DFT results

formula  space group  system  method  remark  result  experiment
tetragonal Hf5Bi4 (001) surface  I4/m  film thickness 5.7 Å  DFT (r2SCAN)  -  avg. NN distance r_NN 2.879 angstrom; height difference between the highest and lowest nuclei in the film 4.581 angstrom; closest atom–atom distance 2.857 angstrom  -
monoclinic Cd2SnO4 (cadmium orthostannate)  C2/m  (110) slab, film thickness 12.5 Å  r2SCAN+rVV10  -  electron affinity (EA) 5.3 eV  -
ordered Zr0.5Ti0.5I2  -  nanosheet  DFT (r2SCAN)  -  computed ε(lowest unoccupied) − ε(highest occupied) 0.332 eV  -
rhombohedral Cd4Zn3Se2Te5  R3m  neutral Cd-site vacancy (V_{Cd}) (next to 4 Te), 42-atom supercell  hybrid DFT (HSE06)  doubtful: the moment doesn't fit the electron count, so bands are partly filled on this k-mesh  computed largest E_g near the Fermi energy 0.727 eV; computed ε(lowest unoccupied) − ε(highest occupied) 0.000 eV; total spin magnetic moment of the cell 0.575 Bohr magnetons; maximum local spin moment 0.094 Bohr magnetons  -
orthorhombic Mg8Pt2Bi3  Cmmm  -  DFT-PBEsol  -  ΔE_f -0.4 eV/atom  -
tetragonal CaCoPdGe2 (100) surface  I-4m2  film thickness 8.1 Å  DFT-PBEsol  -  computed E_gap 0.0 eV  -
trigonal ordered Zr0.75Ti0.25Sb0.5As0.5  P3m1  Hf-on-Zr substitution (Hf_{Zr}) (site 2 of 3), 1 of 12 replaced  DFT (r2SCAN)  -  ΔE_sub 0.4 eV  -
rhombohedral Sc3ZnN  R-3c  -  optB88-vdW  doubtful: it includes the strain energy of another functional's geometry  ΔE_f -1.2 eV/atom  -
tetragonal TlAlPo2 (101) surface  I4/mcm  film thickness 10.7 Å  DFT (r2SCAN)  -  surface formation energy 0.3 J/m²  -
monoclinic ordered Cs0.25Rb0.25K0.5Cl  P2/m  neutral Cl-site vacancy (V_{Cl}) (next to 1 Cs, 3 K and 2 Rb), 32-atom supercell  DFT (LDA)  doubtful: the moment doesn't fit the electron count, so bands are partly filled on this k-mesh  total spin magnetic moment of the cell 0.856 Bohr magnetons; maximum local spin moment 0.215 Bohr magnetons  -
orthorhombic Ti2PtAl3 (010) surface  Cmmm  film thickness 12.0 Å  rMS-RPBEl  doubtful: it includes the strain energy of another functional's geometry  surface formation energy 1.9 J/m²  -
hexagonal Y2RuFe3  P63/mmc  -  DFT-PBEsol  without LO-TO splitting  highest-frequency Γ mode without LO–TO splitting 246 cm^-1  -
orthorhombic SrS3 (strontium trisulfide)  Aea2  (100) slab, film thickness 16.9 Å  rSCAN  -  electron affinity (EA) 3.3 eV  -
tetragonal Ga2SeS4  I4/m  -  LC-ωPBE  -  computed E_gap 7.7 eV  -
BaSnS3  C2/m  -  hybrid DFT (HSE06)  -  average volume per atom 29 Å^3/atom  -
A15 Mo3Ge  -  Bi-on-Mo substitution (Bi_{Mo}), 1 of 24 replaced  DFT (LDA)  doubtful: it includes the strain energy of another functional's geometry  ΔE_sub 4.3 eV  -
orthorhombic Sr2MgAu4Ge3  C222  -  DFT (LDA)  -  mean density of states in a window of roughly ±0.4 eV centred on E_F 0.412 states/eV per atom  -
Pa  I4/mmm  Y substituting for Pa, 1 in 32  hybrid DFT (HSE06)  -  mean density of states in a window of roughly ±0.4 eV centred on E_F 1.398 states/eV per atom  -
trigonal Ta2Nb3C2N3  P3m1  Se-on-C substitution (Se_{C}) (next to 6 Ta), 1 of 8 replaced  hybrid DFT (HSE06)  -  ΔE_sub 1.3 eV  -
orthorhombic MgCdZn4Te6  Pmm2  neutral native Te interstitial (Te_{i}), pure-element reservoirs, 24-atom supercell  DFT-PBEsol  -  energy of formation 2.0 eV  -
chalcopyrite copper gallium ditelluride  I-42d  Pb-on-Ga substitution (Pb_{Ga}), 1 of 8 replaced  DFT (r2SCAN)  -  cell parameter a 6.076 angstrom; cell length c 12.16 angstrom; ⟨d⟩ from the doped site to its 4 NNs 2.967 angstrom; ΔV/V (per-atom volumes) 2.653 %  -
trigonal Ti2TaMo3 (11-20) surface  P3m1  film thickness 9.1 Å  HSEsol  doubtful: it includes the strain energy of another functional's geometry  surface formation energy 2.8 J/m²  -
SrAl4O7  C2/c  Nb substituting for Sr, 1 in 4  PBEsol0  -  computed largest E_g near the Fermi energy 3.530 eV; computed ε(lowest unoccupied) − ε(highest occupied) 2.670 eV; total spin magnetic moment of the cell 3 Bohr magnetons; maximum local spin moment 1.739 Bohr magnetons  SrAl4O7 (C2/c): optical gap 5.11 eV (powder, doped with 15% Dy3+, combustion synthesis, UV absorption)
tetragonal Sc5PdGa4 (110) surface  P4/mmm  film thickness 4.7 Å  BEEF-vdW  -  work function Φ 3.9 eV  -